Computed values

With r2SCAN+D3(BJ), we obtain for YOBiS₂ [P4/nmm] a K0 of 72 GPa.

With PET-MAD-S 1.6 (machine-learned potential), we obtain for the sodium copper arsenide NaCuAs [P6₃/mmc] a K0 of 46 GPa.